First-principles data

Crystal & Space group & System & Method & Electronic density of states near the Fermi level (within about 0.2 eV) [states/eV per atom] \\
\hline
C15 Ni$_{2}$La & Fd$\bar{3}$m & -4.5% biaxial strain in the (001) plane & WC & 0.568 \\